| Crystal | Space group | Case | Method | Remark | Result |
|---|---|---|---|---|---|
| Sc-doped antipolar orthorhombic Pbca Hf₀.₅Zr₀.₅O₂ with 6.25% Sc on the cation sites and 1.56% charge-compensating O vacancies on the O sites | - | Hf₁₅Zr₁₅Sc₂O₆₃ SQS supercell, one configuration, matched to the polar phase's (111) plane at -3% biaxial strain, own lowest-energy orientation | HSE06 on r²SCAN+rVV10 geometries | not checked against measurements | calculated bandgap (counting any defect levels) 4.99 eV |
| single Cr adatom on free-standing monolayer h-BN with one B monovacancy under 2% biaxial tensile strain | - | adsorbed state, relaxed | r²SCAN+rVV10 | this method missed its lab check | atom–sheet distance, measured from the sheet's mid-plane 0.92 Å |
| single magnesium atom substituted into the tantalum lattice 4.6 Å beneath the (110) face | - | - | rev-vdW-DF2 | this method missed its lab check on pure metals | formation energy of substitutional Mg on the Ta site (referenced to the elemental solids) 1.07 eV |
| the gas-phase dissociative electron attachment e⁻ + SiEtF2 → SiF2 + C2H5⁻ | - | - | ωB97M-V//ωB97X-D3(BJ) | not checked against measurements | thermochemical threshold Eth(0 K) 1.70 eV |
| (010)-oriented NiSi (Pnma axes, b shortest) with 0.9 iodine atoms per square nanometer adsorbed on its previously bare surface | - | reaction HI(g) → I(surface) + 1/2 H2(g), lateral cell area of 1.13 nm² | RPBE//r²SCAN+rVV10 | not checked against measurements; the starting surface has a lower form | cumulative average reaction energy up to this coverage, starting from zero -1.22 eV |
| individual Sn atom on substrate-free graphene with an isolated C monovacancy | - | - | rev-vdW-DF2 on r²SCAN+rVV10 geometries | the same calculation in r2SCAN+rVV10 missed its lab check | depth of the deepest binding site below the free-atom energy (positive if bound) 4.66 eV; transition-state energy for penetration relative to the free atom -0.08 eV; relative energy of the deepest site (zero: adatom on pristine sheet) -4.19 eV; energy change from an adatom on the pristine sheet to the transition state for crossing the sheet 0.39 eV |
| product complex of the gas-phase ligand exchange Cu(iPr-amd) + AlH3 → CuH + AlH2(iPr-amd) | - | singlet; iPr-amd: N,N'-diisopropylacetamidinate | ωB97X-D3(BJ) | - | C-Al Mayer bond order (extra bond between the reactants) 0.13; net Hirshfeld charge on the first reactant moiety 0.21 e |
| am-InGaZnO₄ | - | O atom (bonded to 1 In, 1 Ga and 2 Zn at 1.86 to 2.20 Å), undefected host, quenched structure no. 6 | LAK on r²SCAN geometries | such values missed their lab check; a learned potential made the glass | ¹⁷O quadrupole coupling constant (C_Q) -2.84 MHz |
| non-crystalline SiBCN with 8 atom % H (represented by Si₂₈B₂₄N₅₄C₈H₁₀) | - | one CH4 molecule | transition-state theory on r²SCAN+rVV10 | not checked against measurements; the glass is a bond-switching model; for the intact gas, which may also react with the glass; uncertain by an order of magnitude or more; a real film may be far more permeable | lg P at 200 °C (permeability P in mol/(m·s·Pa), dilute permeant, median over 5 cells) -37.8; lg P at 400 °C (permeability P in mol/(m·s·Pa), dilute permeant, median over 5 cells) -31.1 |
| gaseous AgH | - | name: silver monohydride | binary-encounter-Bethe (BEB) theory on Hartree-Fock orbitals with an ωB97M-V threshold | not checked against measurements; Hartree-Fock's electronic state may differ from DFT's | electron-impact ionization rate constant (Maxwellian EEDF, Te = 2 eV) 2.5e-16 m³/s; electron-impact ionization rate constant (Maxwellian EEDF, Te = 3 eV) 1.7e-15 m³/s; electron-impact ionization rate constant (Maxwellian EEDF, Te = 5 eV) 9.3e-15 m³/s; electron-impact ionization rate constant (Maxwellian EEDF, Te = 10 eV) 4.3e-14 m³/s |
| clean (100)-oriented MgO surface | - | Cl atom (bonded to Si, and to Mg of the surface; one of 2 alike) of intact adsorbed SiH2Cl2, adsorbate coverage of 0.71 per nm² | HSE06 ΔSCF on r²SCAN+rVV10 geometries | its lab check passed, but had no case like this; a bond of the surface opens | chlorine 2p3/2 ionisation energy referred to the adsorbate-free surface's vacuum level after calibration against a single measured line 202.94 eV |
| O₃ bound to hydroxylated α-Al₂O₃(0001), areal density of bridging OH 15.3/nm² | - | 0.73 intact molecules per nm² | r²SCAN+rVV10 | the gap nearly closes, so it's sensitive to the cell and method | shortest O-H···O hydrogen bond length, from surface H to acceptor O 2.11 Å; largest O-O bond length change upon adsorption 0.012 Å |
| aqueous cleavage of the Ge-F bond of [GeF5-F]²⁻ by water | - | 3 further explicit waters, in pure water, dissociative path | LC-ωPBE-D3(BJ)/SMD//B3LYP-D4 | this method missed its lab check; in ωB97M-V/SMD it lies below a neighboring minimum, so is no barrier from that side; continuum solvation is poor at so high a charge | Gibbs energy at 25 °C of the second transition state, where the germanium–oxygen bond forms, referenced to infinitely separated reactants 83.6 kJ mol⁻¹ |
| NH₃(ads) → NH₂(ads) + H(ads) on the Mo(111) surface | - | - | harmonic transition-state theory on optB88-vdW//rev-vdW-DF2 | the same calculation in rev-vdW-DF2 missed its lab check on barriers | log10 of the forward rate constant in s⁻¹ at 200 °C 4.9; log10 of the forward rate constant in s⁻¹ at 300 °C 6.2; log10 of the forward rate constant in s⁻¹ at 400 °C 7.0; log10 kb (s⁻¹ per site, unit coverages) at 300 °C -0.5; log10 of the reactive sticking coefficient at 300 °C -0.3 |
| CoSi₂ | Fm3̄m | cubic fluorite phase, isotropic in-plane tensile strain in (111), stress-free along the normal | r2SCAN | past the first instability in r2SCAN | ΔV/V0 at 18% biaxial strain 29.8 %; ΔV/V0 at 20% biaxial strain 33.2 %; ΔV/V0 at 22% biaxial strain 36.5 %; ΔV/V0 at 24% biaxial strain 39.8 % |
| clean InN(0001)-2×2 with In adatoms | - | reaction H2O(g) → OH* + H* (dissociative adsorption; OH goes to the In rest atom and H to the In adatom) at an adatom and the nearest rest atom (bare In and bare In), 1.30 nm² cell | transition-state theory on RPBE//r²SCAN+rVV10 | r2SCAN+rVV10 missed its lab check on barriers; its electronic state is in doubt | decadic logarithm of the rate per available site in 1/s, from the gas phase over the barrier, at 1 Torr and 400 °C -0.7; decadic logarithm of the rate per available site in 1/s, from the gas phase over the barrier, at 1 Torr and 550 °C -0.1; decadic logarithm of the rate per available site in 1/s, from the gas phase over the barrier, at 1 Torr and 700 °C 0.3 |
| gaseous AlH(NCO) | - | name: hydrido(isocyanato)aluminium | ωB97M-V//ωB97X-D3(BJ) | not checked against measurements | vertical ionization energy 8.05 eV; adiabatic ionization energy (AIE) 7.15 eV; VEA 1.23 eV; adiabatic electron affinity EA_ad 1.69 eV; first VDE of the corresponding monoanion 2.02 eV |
| Si-O bond breaking by HF(aq) plus H₃O⁺(aq) in SiO₂ modeled as a Si(OH)F₂-OSiH₃ cluster | - | associative reaction path, 1 M etchant as a preformed complex, 3 added explicit waters | LC-ωPBE-D3(BJ)/SMD//B3LYP-D4 | this method missed its lab check | Gibbs free energy change from the separated reactants to the product complex at 25 °C 31.8 kJ mol⁻¹ |
| clean (1̄11) facet of m-HfO₂ | - | etch step CH2F2(g) → CH2F (on 1 Hf and 1 O) + F (on 1 Hf) (CH2F2 breaking its C-F bond), lateral cell area of 1.31 nm² | r²SCAN+rVV10 | not checked against measurements | activation barrier relative to the adsorbed state 1.29 eV; ETS − E_separated reactants 0.42 eV; reverse reaction barrier 2.71 eV; largest cumulative energy rise between any state and a later one on the reaction pathway 1.29 eV |
| a-InZnO (In:Zn = 1:1) | - | Zn atom (bonded to 4 O; 2.89 Å from the defect) at an O vacancy holding one H (charge -1; as H on metal; the missing O was bonded to 1 In and 3 Zn; nearest metals Zn at 1.8 Å, Zn at 2.1 Å, In at 2.2 Å, Zn at 2.4 Å and Zn at 3.3 Å) | r2SCAN | not checked against measurements; a learned potential made the glass; it may ionize in a larger cell; metals trap two of the electrons, and in HSE06 such forms are almost never as stable as charge +1; without the cell's charged background, about 0.2 eV higher per unit of positive charge; with the core hole its sign may differ | Zn 1s XPS binding energy shift (initial-state approximation) referenced to the mean of all Zn sites in the defect-free film 0.16 eV; change in the atom's initial-state Zn 1s binding energy on introducing the defect -0.08 eV |
| bulk CaF2 | Fm-3m | etch reaction CaF2(s) + Hhfac(g) → CaF(hfac)(g) + HF(g) | RPBE//r²SCAN+rVV10 | only r2SCAN+rVV10 has a lab check's verdict | overall reaction energy, normalized per atom removed 2.51 eV |
| a 5-atom Pd cluster on monolayer WSe2 | - | lowest form found, unreacted with the surface | r²SCAN+rVV10 | this method missed its lab check | energy gain per atom on clustering of isolated adatoms (positive if clustering is favourable) 0.43 eV; E_(N−1) + E1 − EN (adsorbed clusters and isolated adatom) 0.78 eV; per-atom atomization energy of the supported cluster, to free atoms and the bare surface 2.68 eV; reaction energy for dissociation into adsorbed fragments of 3 and 2 atoms 1.33 eV |
| a-InZnO (In:Zn = 1:5) | - | O atom (bonded to 4 Zn; 3.09 Å from the defect) at an O vacancy (charge 0; the missing O was bonded to 4 Zn; nearest metals Zn at 1.7 Å, Zn at 1.9 Å, Zn at 2.1 Å, Zn at 2.8 Å and Zn at 2.9 Å) | LAK on r²SCAN geometries | such values missed their lab check; a learned potential made the glass; it may ionize in a larger cell | ¹⁷O quadrupole coupling constant (C_Q) 3.15 MHz |
| wurtzite GaN | P6₃mc | Al substituting for Ga paired with a N interstitial, charge +2, spin 1/2, about C1 symmetry, nucleus: Ga with 4 N at 1.88 to 2.12 Å, 2.62 Å from the atom with the most spin | HSE06 | the isotropic part lacks core polarization | ⁶⁹Ga isotropic hyperfine coupling 36.0 MHz; ⁶⁹Ga anisotropic hyperfine parameter b (A∥ = a + 2b) 12.4 MHz |